First-principles data

We ran DFT-PBEsol on Pb2HgSnSe2S2 in Pm, #6 and found that its ⟨d⟩ from the Hg site to its 6 NNs is 2.878 Å.
When Pb3Hg2Sn3S8 in Cm, #8 is calculated with DFT-PBEsol, the ⟨d⟩ from the Hg site to its 6 NNs is 2.799 Å.
We ran DFT-PBEsol on SnHg5Se3TeS2 in Cm, #8 and found that its ⟨d⟩ from the Hg site to its 6 NNs is 2.873 Å.
When SnHg5SeTe5 in Pm, #6 is calculated with DFT-r2SCAN, the ⟨d⟩ from the Hg site to its 6 NNs is 3.094 Å.
We ran DFT-r2SCAN on PbHg4S3Se2 in C2/m and found that its ⟨d⟩ from the Hg site to its 6 NNs is 2.833 Å.
We ran DFT-r2SCAN on Hg2Sn2SeTe3 in C2/m, #12 and found that its ⟨d⟩ from the Hg site to its 6 NNs is 3.086 Å.
When Hg3Sn2Se2Te3 in C2/m, #12 is calculated with DFT-PBEsol, the ⟨d⟩ from the Hg site to its 6 NNs is 2.964 Å.
We ran DFT-PBEsol on Au2HgSiS3Te in Cm, #8 and found that its ⟨d⟩ from the Hg site to its 6 NNs is 2.892 Å.